First-principles data

We ran B3LYP-D4/C-PCM with 12 explicit outer waters on the monocation [Ca(C₂H₇O₇P₂)(H₂O)₅]⁺ in water solution (pentagonal bipyramidal, singlet, ligand bound by 2 phosphoryl O, protonated at alcohol O and phosphoryl O ×3; ligand, in any protonation state: 1-hydroxyethane-1,1-diphosphonate) and found that its ⟨r(Ca–O_phosphoryl)⟩ is 2.362 angstrom, its mean Ca–O(aqua) distance is 2.458 angstrom, its total number of HBs donated to the outer solvating waters is 12 and its H-bond count with outer waters (solute as acceptor) is 5.